DFT results

[HSE] CoCu₅ (P2/m): calculated E_gap = 0.00 eV
[r²SCAN] Ba4SeTe3 (Cmmm), -1.6% biaxial strain in the (001) plane: volume per atom = 41.3 Å3/atom
[HSE] rocksalt lead selenide (Fm3̄m), +0.5% biaxial strain in the (110) plane: calculated smallest direct gap = 0.733 eV [experiment: unstrained PbSe (rocksalt, Fm-3m): smallest direct gap 0.29 eV (300 K, direct)]
[HSE] Ba₂MgZnGe₂ (P4̄m2): volume per atom = 27.7 Å3/atom
[PET-OMat-S (machine-learned potential)] Na₃Ca₃AsSb₂ (P6̄2m): volume per atom = 27.8 Å3/atom
[WC] Si3C (P3m1), at 20 GPa: electronic density of states near the Fermi level (within about 0.2 eV) = 0.292 states/eV per atom, Fermi-surface average of vF = 9.253 10⁵ m/s
[r²SCAN] Sr₃CaO₄ (Cmmm): hole conductivity effective mass (directional harmonic mean) = 0.906 m_e
[PET-OMat-S (machine-learned potential)] CdAg₂VS₄ (I4̄): elastic stiffness c44 = 19.82 GPa, Poisson's ratio (Hill) = 0.378, polycrystalline P-wave velocity = 4.098 km/s, polycrystalline transverse sound velocity = 1.817 km/s, θD from the mean sound velocity = 213.8 K